{"compound": "reaction Ir(acac)(CO)* → Ir(acac)* + CO* on Ir(211)", "system": "acac: acetylacetonate", "method": "RPBE//rev-vdW-DF2", "remark": "this method puts whole depositions too far uphill", "reaction energy relative to isolated adsorbed species, without coadsorbate interactions [eV]": -0.53}
{"compound": "Na2CdPb", "space_group": "F-43m", "system": "r2SCAN structure", "method": "HSE06 + Boltzmann transport with a constant relaxation time", "remark": "the same calculation in r2SCAN missed its lab check on Hall coefficients for a constant mean free path", "ordinary R_H (295 K, B → 0) [×10⁻¹⁰ m³/C]": -52.9}
{"compound": "NiAs-type lanthanum monoiodide", "system": "at the r2SCAN equilibrium geometry", "method": "PBEsol + Boltzmann transport with a constant relaxation time", "remark": "the same calculation in r2SCAN missed its lab check on Hall coefficients for a constant mean free path; the structure isn't fully relaxed; without dispersion, so weakly bound layers or chains may lie too far apart; so anisotropic that a polycrystal's value can lie far from the mean", "ordinary Hall effect (OHE) coefficient in a weak a-axis magnetic field at 295 K (negative for electrons) [×10⁻¹⁰ m³/C]": -10.7, "low-field ordinary Hall coefficient R_H at 295 K for B ∥ c [×10⁻¹⁰ m³/C]": -15.4, "ordinary ⟨R_H⟩ (295 K, B → 0, orientation average) [×10⁻¹⁰ m³/C]": -12.3}
{"compound": "gas-phase electron-impact dissociative ionization e + AuCl₃ → AuCl₂⁺ + Cl + 2e", "method": "r2SCAN-D4//ωB97X-D3(BJ)", "remark": "not checked against measurements; a ground state's spin is unsure", "0 K thermochemical threshold energy [eV]": 11.77}
{"compound": "one Ca atom on free-standing pristine monolayer 1H-WSe2", "method": "rev-vdW-DF2 on r2SCAN+rVV10 geometries", "remark": "not checked against measurements", "ΔE‡ for passage through the sheet, relative to the landing site [eV]": 4.34}
{"compound": "non-crystalline In–Ga–Zn oxide with [In]:[Ga]:[Zn] = 3:2:1", "system": "O atom (bonded to 3 In and 1 Zn; 3.30 Å from the defect) at an O vacancy (charge 0; the missing O was bonded to 2 In and 2 Ga; nearest metals In at 1.9 Å, Ga at 2.2 Å, In at 2.3 Å, Ga at 2.4 Å and In at 2.9 Å)", "method": "LAK on r2SCAN geometries", "remark": "such values missed their lab check; a learned potential made the glass", "¹⁷O quadrupolar coupling constant C_Q [MHz]": -2.26}
{"compound": "A-lanthanum oxide", "system": "carbon atom occupying an oxygen lattice site, lowest-energy configuration for each charge state", "method": "DD-r2SCAN", "remark": "not checked against measurements", "V_rel (q = 0) [Å^3]": 8.1}
{"compound": "TiF₂/TiN(100) with mixed N/Ti termination", "method": "optB88-vdW//rev-vdW-DF2", "remark": "the same calculation in rev-vdW-DF2 missed its lab check", "formation energy referenced to solid Ti and gas-phase HF and H₂ [eV]": -4.01}
{"compound": "B4C", "space_group": "Cm", "system": "interstitial Ta, with the pure elements as reservoirs", "method": "rev-vdW-DF2 with HSE06 band edges", "remark": "a lower state may be missing; not checked against measurements", "defect formation energy at mid-gap [eV]": 7.10, "most stable charge state with the Fermi level at midgap [e]": 1}
{"compound": "clean (110) surface of molybdenum", "system": "Si atom (in SiH; bonded to H, and to 4 Mo of the surface) of reacted SiH2 (split into SiH (on Mo) and H (on Mo)), surface coverage 0.89 nm⁻²", "method": "PBEsol ΔSCF on r2SCAN+rVV10 geometries", "remark": "its lab check passed, but had no case like this; other products may be lower", "binding energy E_b of the silicon 2p3/2 level with respect to the Fermi energy after calibration to one experimental line [eV]": 98.86}
{"compound": "H_i defect in amorphous In-Sn-Zn oxide, cation ratio In:Sn:Zn = 3:1:2", "system": "simulation cell of 145 atoms, sample ID 1, Fermi level at the conduction band bottom, energies vs. ½H₂", "method": "DD-PBE0", "remark": "a learned potential made the glass; not checked against measurements; includes a lasting rearrangement of the glass", "minimum E_form over sites (q = -1, hydroxyl next to 2 trapped electrons) [eV]": -0.34}
{"compound": "amorphous SiO₂ surface with an OH density of 4.1 nm⁻²", "system": "reaction O-H* + MoOCl4 → O-MoOCl3* + HCl at a full inhibitor layer of (dimethylamino)trimethylsilane (bound by SiMe3(NMe2) + H* → SiC3H9* + C2H7N; 2.8 per nm²), 10 Pa gas pressure, 1.45 nm² cell", "method": "transition-state theory on HSE06-D3(BJ)//r2SCAN+rVV10", "remark": "not checked against measurements; one patch of a glass that a learned potential made; the slab has a lower form; with estimated vibrations", "log10 of the net rate per site in s⁻¹ at 250 °C, for this reaction in the absence of competing ones": -18.0, "log10 of the net rate per site in s⁻¹ at 400 °C, for this reaction in the absence of competing ones": -14.2, "log10 of the net rate per site in s⁻¹ at 550 °C, for this reaction in the absence of competing ones": -11.8}
{"compound": "hydroxylated α-Al₂O₃(0001) surface with 15.3 bridging OH groups per nm²", "system": "surface O atom (bonded to 2 Al, and to Al of the adsorbate; level with the adsorbate-free surface's top heavy atom; one of 3 alike) beside the adsorbed product of the step O-H* + (O)2AlCl* → (O)3Al* + HCl (earlier: AlCl3 monomer binds at O-H and loses Cl as HCl, then the grafted group loses Cl as HCl to another O-H), surface coverage 0.73 nm⁻²", "method": "r2SCAN ΔSCF on r2SCAN+rVV10 geometries", "remark": "its lab check passed, but had no case like this; the product may have lower forms", "E_B(O 1s) (adsorbate-free surface E_vac = 0, calibrated to one experimental line) [eV]": 533.99, "O 1s binding energy shift relative to the substrate peak [eV]": -0.25, "initial-state component of the O 1s binding energy shift with respect to the substrate line [eV]": -0.75, "O 1s final-state shift vs. the substrate line [eV]": 0.50}
{"compound": "non-crystalline In–Ga–Zn oxide with [In]:[Ga]:[Zn] = 1:3:2", "system": "undefected", "method": "LAK on r2SCAN geometries", "remark": "such values missed their lab check, which had only other elements; a learned potential made the glass", "¹¹⁵In ⟨abs(C_Q)⟩ (mean over 6 quenched cells) [MHz]": 206, "average absolute indium-115 quadrupole coupling constant C_Q (smallest of 6 quenched samples) [MHz]": 175, "¹¹⁵In ⟨abs(C_Q)⟩ (max over 6 quenched cells) [MHz]": 248, "scatter (1σ) of the mean size of the quadrupole coupling C_Q of ¹¹⁵In (over 6 quenched samples) [MHz]": 25}
{"compound": "Pca21-phase HfO₂ with aluminum on 6.25% of its cation sites, 1.56% of its O sites vacant to compensate and a further 3.12% vacant without compensation", "system": "zero stress, one Hf₃₀Al₂O₆₁ special quasirandom structure (SQS)", "method": "HSE06", "remark": "not checked against measurements", "calculated energy gap (counting any defect levels) [eV]": 1.89}
{"compound": "solid C8H18Cl4Si2 (SMILES CC(C)(C)[Si](Cl)(Cl)[Si](Cl)(Cl)C(C)(C)C)", "system": "P1̄ phase, molecular solid, 1 formula unit in each primitive cell", "method": "PBE0-D4//rev-vdW-DF2", "remark": "the same calculation in rev-vdW-DF2 missed its lab check on differences between like compounds", "static energy of sublimation ΔE_sub, phonons and molecular vibrations excluded [kJ mol⁻¹]": 84.2, "Δ_subH at 298 K [kJ mol⁻¹]": 79.9, "D4 dispersion contribution to the static sublimation energy [kJ mol⁻¹]": 97.6}
{"compound": "amorphous-phase InGaZnO₄", "system": "O atom (bonded to 2 In and 2 Ga; 3.97 Å from the defect) at an O vacancy holding one H (charge -1; as H on metal; the missing O was bonded to 3 In and 1 Zn; nearest metals Zn at 1.6 Å, In at 1.9 Å, In at 2.4 Å, In at 2.4 Å and Ga at 3.5 Å)", "method": "r²SCAN", "remark": "such values missed their lab check; a learned potential made the glass; metals trap two of the electrons, and in HSE06 such forms are almost never as stable as charge +1", "¹⁷O quadrupolar coupling constant C_Q [MHz]": -1.57, "η (EFG)": 0.65}
{"compound": "gas-phase DEA reaction WO₂I + e⁻ → WO₂⁻ + I", "method": "B2GP-PLYP-D3(BJ)//ωB97X-D3(BJ)", "remark": "not checked against measurements; includes a large, rough spin-orbit shift; spin-contaminated", "0 K thermochemical threshold energy [eV]": 1.66}
{"compound": "RuO(cymene) adsorbed on Ru(10-15)", "system": "cymene: p-cymene", "method": "rev-vdW-DF2", "remark": "a bond is so stretched that an adsorbate may be little more than its pieces", "q_Bader(ads) [e]": -0.96, "adsorption-induced work function shift Δφ for a surface area of 1.69 nm² per adsorbate [eV]": -0.70, "top harmonic vibrational frequency of the adsorbed species [cm⁻¹]": 3076}
{"compound": "O_i defect in amorphous In-Ga-Zn oxide, cation ratio In:Ga:Zn = 4:2:3", "system": "at a site where it rests at charge 0 as a peroxide ion, with O bonded to Ga at 1.89 Å, Zn at 2.09 Å, and O bonded to Ga at 2.05 Å, Zn at 2.25 Å, In at 2.40 Å", "method": "DD-PBE0", "remark": "a learned potential made the glass; not checked against measurements, and a related check on crystals missed; one site in one model", "trap depth E_c − E_t (0/2-) [eV]": 0.93, "trap level E_t − E_v (0/2-) [eV]": 2.14}
{"compound": "silicon carbide (SiC)", "space_group": "F4̄3m, #216", "system": "interstitial copper at a coherent (111) twin boundary, ortho-twin, in the +1 charge state", "method": "r²SCAN", "remark": "not checked against measurements", "minimum segregation energy over sites in the planar fault, for the side of the polar fault on which the defect has the lower energy, negative if bound to the fault [eV]": 0.123, "dopant segregation energy at the most favorable site near the fault, taken from the side of the polar fault with the lower dopant energy, negative values meaning segregation is favored [eV]": 0.025}
{"compound": "fluorinated monoclinic ZrO2(-111), with 18.0 F per nm²", "system": "etch step HBr(g) → Br (on 1 Zr) + H (on 1 O) (HBr splitting its H-Br bond, starting over Zr and O), 1.33 nm² cell", "method": "r2SCAN+rVV10", "remark": "the surface is metastable, as it has a lower form", "scissile Br–H bond length in the transition structure [angstrom]": 1.90}
{"compound": "isolated C⁰–Lu⁰ atom pair", "system": "most stable electronic state found, E = 0 for the dissociated atoms", "method": "scalar-relativistic ωB97M-V", "remark": "not checked against measurements", "E_int at R = 0.2 Å [eV]": 6871.5, "E_int at R = 0.25 Å [eV]": 4165.4, "E_int at R = 0.3 Å [eV]": 2707.9, "E_int at R = 0.35 Å [eV]": 1828.5, "E_int at R = 0.4 Å [eV]": 1263.7, "E_int at R = 0.45 Å [eV]": 894.3}
{"compound": "gaseous SiCl2(NH3)", "system": "name: amminedichlorosilicon", "method": "binary-encounter-Bethe (BEB) theory on Hartree-Fock orbitals with an ωB97M-V threshold", "remark": "not checked against measurements", "total ionisation cross section σ_ion for 10 eV electrons [Å²]": 0.374, "total ionisation cross section σ_ion for 12 eV electrons [Å²]": 0.938, "total ionisation cross section σ_ion for 15 eV electrons [Å²]": 2.68, "total ionisation cross section σ_ion for 20 eV electrons [Å²]": 5.62, "total ionisation cross section σ_ion for 30 eV electrons [Å²]": 9.53, "total ionisation cross section σ_ion for 50 eV electrons [Å²]": 12.4}